| Compound | System | Method | Remark | ¹¹⁵In quadrupolar coupling constant C_Q [MHz] |
|---|---|---|---|---|
| non-crystalline In-Zn oxide of metal composition In:Zn = 2:1 | In atom (bonded to 6 O; 3.71 Å from the defect) at interstitial H (charge -1; as a hydroxyl; nearest metals In at 2.2 Å, In at 2.5 Å, Zn at 2.5 Å, In at 2.9 Å and Zn at 3.2 Å) | HSE06 on r²SCAN geometries | such values missed their lab check, which had only other elements; a learned potential made the glass; it may ionize in a larger cell; metals trap two of the electrons, and in HSE06 such forms are almost never as stable as charge +1 | 72 |
| glassy In2O3 | In atom (bonded to 6 O; 3.21 Å from the defect) at an O vacancy holding two H (charge 0; as two H on metals; the missing O was bonded to 3 In; nearest metals In at 2.2 Å, In at 2.3 Å, In at 2.4 Å, In at 3.2 Å and In at 3.2 Å) | LAK on r²SCAN geometries | such values missed their lab check, which had only other elements; a learned potential made the glass | 117 |
| amorphous InGaZnO_x (In/Ga/Zn molar ratio 10/1/1) | In atom (bonded to 6 O at 2.07 to 2.53 Å), defect-free, quenched sample 7 | r²SCAN with semicore states | such values missed their lab check, which had only other elements; a learned potential made the glass; the sign means little, as η is near 1 | -309 |
| amorphous InGaZnO4 cooled from the melt at 3 K/ps | In atom (bonded to 5 O at 2.03 to 2.28 Å), defect-free, quenched sample 6 | LAK on r²SCAN geometries | such values missed their lab check, which had only other elements; a learned potential made the glass | 58 |
| amorphous In-Ga-Zn oxide (In:Ga:Zn = 3:2:1) | In atom (bonded to 5 O; to 6 O without the defect; 2.58 Å from the defect) at an O vacancy (charge +2; the missing O was bonded to 2 In, 1 Ga and 1 Zn; nearest metals In at 2.5 Å, Zn at 2.5 Å, In at 2.6 Å, Ga at 3.1 Å and Ga at 3.1 Å) | LAK on r²SCAN geometries | such values missed their lab check, which had only other elements; a learned potential made the glass | 198 |
| non-crystalline In-Ga oxide of metal composition In:Ga = 2:1 | In atom (bonded to 5 O; 3.90 Å from the defect) at an O vacancy holding one H (charge -1; as H on metal; the missing O was bonded to 2 In and 2 Ga; nearest metals In at 1.9 Å, Ga at 2.1 Å, In at 2.2 Å, Ga at 2.3 Å and Ga at 3.4 Å) | HSE06 on r²SCAN geometries | such values missed their lab check, which had only other elements; a learned potential made the glass; it may ionize in a larger cell; metals trap two of the electrons, and in HSE06 such forms are almost never as stable as charge +1; includes a lasting rearrangement of the glass | -339 |
| non-crystalline In-Zn oxide of metal composition In:Zn = 5:1 | In atom (bonded to 6 O; 3.94 Å from the defect) at an O vacancy holding one H (charge -1; as H on metal; the missing O was bonded to 4 In; nearest metals In at 2.0 Å, In at 2.2 Å, In at 2.3 Å, In at 2.4 Å and Zn at 3.3 Å) | HSE06 on r²SCAN geometries | such values missed their lab check, which had only other elements; a learned potential made the glass; it may ionize in a larger cell; metals trap two of the electrons, and in HSE06 such forms are almost never as stable as charge +1 | 204 |